Computed values

Formula, Space group, Functional, Log moment slope with log volume, Hydrostatic bulk modulus [GPa]
orthorhombic Y3Sc3In2, "Pmmm, no. 47", r²SCAN, 0.47, 55.1
rhombohedral La8As3P3N, "R-3m, no. 166", r2SCAN+rVV10, 0.63, 72.1
La2FeRu3, R-3m, r²SCAN, 2.58, 125
tetragonal Zr4PdZn3, "P4/mmm, no. 123", r²SCAN, 3.44, 121